We ran RPBE on CdHgSTe [#123] and found that its density of states within about 0.2 eV of the Fermi level is 0.279 states/eV per atom.

When InAlO3 [Pm-3m] is calculated with DFT-PBEsol (remark: doubtful), the density of states within about 0.2 eV of the Fermi level is 0.262 states/eV per atom.

When AgAuNi4Sn4 [#6] (uniaxial [010] strain of -2.4%) is calculated with DFT (LDA), the density of states within about 0.2 eV of the Fermi level is 0.351 states/eV per atom, the energy relative to the unstrained cell is 3.488 meV/atom and the uniaxial stress, positive in tension is -2.974 GPa.

We ran DFT (LDA) on AuAl [#221] and found that its density of states within about 0.2 eV of the Fermi level is 0.349 states/eV per atom, its mean Fermi velocity is 10.62 10⁵ m/s and its energy relative to the Cmmm structure is 24.21 meV/atom.

When TiPtSi2 [Pmn21] (-1.5% biaxial strain in the (001) plane) is calculated with DFT-PBEsol, the density of states within about 0.2 eV of the Fermi level is 0.440 states/eV per atom.

When a sheet of TiSTe (+1.5% uniaxial strain in its plane, at right angles to a shortest lattice vector, other dimensions held) is calculated with DFT-PBE, the density of states within about 0.2 eV of the Fermi level is 0.284 states/eV per atom.

When MoIrSi [#216] is calculated with DFT-PBEsol, the density of states within about 0.2 eV of the Fermi level is 0.720 states/eV per atom and the mean Fermi velocity is 3.886 10⁵ m/s.

We ran LAK on BaFe2PAs [#107] (uniaxial [110] strain of +2.4%) and found that its density of states within about 0.2 eV of the Fermi level is 0.555 states/eV per atom.